DFT results

compound	space group	functional	result	experiment
SrZnO2	Pnma	r²SCAN	calculated density 5.58 g/cm3; decomposition energy (negative if stable) -13 meV per atom; atomization energy per atom 4.54 eV atom⁻¹	-
rooseveltite (AsBiO4)	-	r2SCAN+rVV10	calculated density 7.26 g/cm3; decomposition energy (negative if stable) 9 meV per atom; atomization energy per atom 4.33 eV atom⁻¹	density 7.14 g/cm³ (monoclinic, 298 K)
BNi4Pr	P6/mmm	r²SCAN	calculated density 8.38 g/cm3; decomposition energy (negative if stable) -8 meV per atom; density of states at the Fermi level 0.38 per eV per atom	-
Hg2PoTe	Cmmm	r2SCAN+rVV10	calculated density 7.97 g/cm3; decomposition energy (negative if stable) 70 meV per atom; atomization energy per atom 1.64 eV atom⁻¹; density of states at the Fermi level 0.01 per eV per atom	-
RhGeTe	Pbca	r²SCAN	calculated density 8.45 g/cm3; decomposition energy (negative if stable) -51 meV per atom; atomization energy per atom 4.38 eV atom⁻¹	-
La3Ni2S7	I4/mmm	r²SCAN	calculated density 5.21 g/cm3; atomization energy per atom 5.13 eV atom⁻¹; density of states at the Fermi level 0.301 per eV per atom	-
F2Ni2O3Te	Pnma	r2SCAN+U	calculated density 5.69 g/cm3; decomposition energy (negative if stable) -21 meV per atom	-
Cs6O7Sn2	P21/c	r²SCAN	calculated density 4.93 g/cm3; decomposition energy (negative if stable) 15 meV per atom; atomization energy per atom 3.69 eV atom⁻¹	-
TcMnB2	I41md	r²SCAN	calculated density 7.83 g/cm3; decomposition energy (negative if stable) -14 meV per atom; atomization energy per atom 5.91 eV atom⁻¹; density of states at the Fermi level 0.33 per eV per atom	-
Ba2RuC18H18Cl6	P-3	r2SCAN+rVV10	calculated density 2.71 g/cm3; decomposition energy (negative if stable) 80 meV per atom; atomization energy per atom 4.94 eV atom⁻¹	-
Ga2LiNi	Fm-3m	r2SCAN+rVV10	calculated density 6.92 g/cm3; decomposition energy (negative if stable) 11 meV per atom; atomization energy per atom 3.54 eV atom⁻¹; density of states at the Fermi level 0.23 per eV per atom	-
ordered GaAs0.25P0.75	P-43m	r²SCAN	calculated density 4.45 g/cm3; decomposition energy (negative if stable) 6 meV per atom; atomization energy per atom 3.55 eV atom⁻¹	-
Sc2TaMnC4	P63/mmc	r²SCAN	calculated density 6.96 g/cm3; atomization energy per atom 6.84 eV atom⁻¹; density of states at the Fermi level 0.195 per eV per atom	-
BiF16La2Rb4Sb	P1	r²SCAN	calculated density 5.15 g/cm3; decomposition energy (negative if stable) 24 meV per atom; atomization energy per atom 4.60 eV atom⁻¹	-
Al3BS6	Pmn21	r²SCAN	calculated density 2.16 g/cm3; decomposition energy (negative if stable) 79 meV per atom; atomization energy per atom 4.45 eV atom⁻¹	-
LiO	C2/m	r²SCAN	calculated density 2.02 g/cm3; decomposition energy (negative if stable) 394 meV per atom; atomization energy per atom 3.34 eV atom⁻¹	LiO (P63/mmc): density 2.31 g/cm³
Sn7SiO4	P-4	r²SCAN	calculated density 4.79 g/cm3; decomposition energy (negative if stable) 186 meV per atom; atomization energy per atom 4.27 eV atom⁻¹; density of states at the Fermi level 0.01 per eV per atom	-
ZrPtGe	F-43m	r²SCAN	calculated density 10.16 g/cm3; decomposition energy (negative if stable) -225 meV per atom; atomization energy per atom 6.20 eV atom⁻¹	-
As2Ga2Si2Sr	R-3m	r2SCAN+rVV10	calculated density 4.50 g/cm3; decomposition energy (negative if stable) 26 meV per atom; atomization energy per atom 3.93 eV atom⁻¹	-
Fe12O13	P-1	r2SCAN+U	calculated density 5.63 g/cm3; decomposition energy (negative if stable) 40 meV per atom	-
CH2ClF	P21	rev-vdW-DF2	calculated density 1.70 g/cm3; decomposition energy (negative if stable) 226 meV per atom	-
Bi2Hf4NbRh	I4/mcm	r2SCAN+rVV10	calculated density 13.21 g/cm3; decomposition energy (negative if stable) 45 meV per atom; atomization energy per atom 5.93 eV atom⁻¹; density of states at the Fermi level 0.79 per eV per atom	-
MnFeSi2	P21	r²SCAN	calculated density 6.10 g/cm3; decomposition energy (negative if stable) 33 meV per atom; atomization energy per atom 4.61 eV atom⁻¹; density of states at the Fermi level 0.43 per eV per atom	-
Al2BiIP2S8Se4Sn3	P1	r2SCAN+rVV10	calculated density 3.82 g/cm3; atomization energy per atom 3.59 eV atom⁻¹	-
CaO6Os2	P-31m	r²SCAN	calculated density 7.39 g/cm3; decomposition energy (negative if stable) 3 meV per atom; atomization energy per atom 5.56 eV atom⁻¹	-
BaSrZnGe	F-43m	r²SCAN	calculated density 4.88 g/cm3; decomposition energy (negative if stable) 128 meV per atom; atomization energy per atom 2.73 eV atom⁻¹; density of states at the Fermi level 0.06 per eV per atom	-
CaAu	Pm-3m	r²SCAN	calculated density 8.42 g/cm3; decomposition energy (negative if stable) 37 meV per atom; atomization energy per atom 3.56 eV atom⁻¹; density of states at the Fermi level 0.70 per eV per atom	-
Bi2FeNb3O12	Pc	r2SCAN+U	calculated density 6.88 g/cm3	-
LaThSbSiO4	Pbcm	r²SCAN	calculated density 7.30 g/cm3; decomposition energy (negative if stable) 122 meV per atom; atomization energy per atom 6.55 eV atom⁻¹	-
cation-ordered orthorhombic N2TiZn	-	r²SCAN	calculated density 4.89 g/cm3; decomposition energy (negative if stable) -57 meV per atom; atomization energy per atom 4.99 eV atom⁻¹	-
AsCd2Ge2P3	C2	r²SCAN	calculated density 4.83 g/cm3; decomposition energy (negative if stable) 3 meV per atom; atomization energy per atom 3.03 eV atom⁻¹	-
half-Heusler PdSnTi	F-43m	r²SCAN	calculated density 7.72 g/cm3; decomposition energy (negative if stable) -104 meV per atom; atomization energy per atom 4.65 eV atom⁻¹	-